compound & case & method & mean Z* of Zn normal to the c axis [e] & mean Born dynamical charge of Zn along [0001] or [001] (c axis) [e] & mean Z* of Na normal to the c axis [e] & mean Born dynamical charge of Na along [0001] or [001] (c axis) [e] & mean Z* of O normal to the c axis [e] & mean Born dynamical charge of O along [0001] or [001] (c axis) [e] \\
\hline
wurtzite-type ZnO substituted with sodium on 8.33% of the cation sites and compensating oxygen vacancies on 4.17% of the oxygen sites & fully relaxed, single Zn$_{44}$Na$_4$O$_{46}$ SQS & r2SCAN+rVV10 & 2.03 & 2.10 & 1.07 & 1.05 & -2.03 & -2.10 \\